Simulation summary

Task: estimate the r2SCAN+rVV10 result for 189Os Mössbauer spectroscopy of Tl₂OsCl₆ (thallium(I) hexachloroosmate(IV)) in I4/mmm.
Answer: quadrupole coupling (Os) 23.54 mm/s, field gradient Vzz (Os) 33.1 ×10²¹ V/m² and field gradient's asymmetry (Os) 0.00